Q: What does r2SCAN+rVV10 give for HBr on the clean SrO-terminated tetragonal SrTiO3(001) surface (molecular adsorption, coverage 0.83 nm⁻²) (remark: the real surface's reconstruction is left out; at best metastable, as a reacted form is lower in r2SCAN+rVV10)?
A: The shortest bond length between an Br atom of the adsorbate and an Sr atom of the surface is 3.50 Å and the largest Δd(Br-H) on adsorption is 0.029 Å.